First-principles data

Formula  Space group  Theory  Optical absorption per unit volume of a small spherical particle in water between 400 and 700 nm [μm²/μm³]  Optical absorption per unit volume of a small spherical particle in water between 700 and 1350 nm [μm²/μm³]
Mo<sub>2</sub>IrB<sub>2</sub>  #58  DFT-r2SCAN  12  3.1
TaMoGaC  #164  DFT-r2SCAN  12  4.8
Y<sub>2</sub>Au<sub>3</sub>Al  #69  DFT-r2SCAN  29  5.9
Rb<sub>4</sub>Au<sub>3</sub>Cd  #25  DFT-r2SCAN  16  8.0
Ba2Pd6GaSi  C2/m  DFT-r2SCAN  18  6.7
AgZn<sub>2</sub>MnS<sub>4</sub>  #121  DFT-r2SCAN  2.8  16
ZrTeSeS  #11  r2SCAN+rVV10  8.8  1.7
Y<sub>4</sub>SbAs<sub>2</sub>P  #10  r2SCAN+rVV10  12  4.5
TiV<sub>2</sub>W  #216  DFT-r2SCAN  12  4.7
NiPt2  P-3m1  DFT-r2SCAN  12  2.5
SnGe<sub>4</sub>Se<sub>5</sub>  #12  DFT-r2SCAN  6.8  1.5
In<sub>3</sub>Se<sub>2</sub>  #43  r2SCAN+rVV10  12  3.7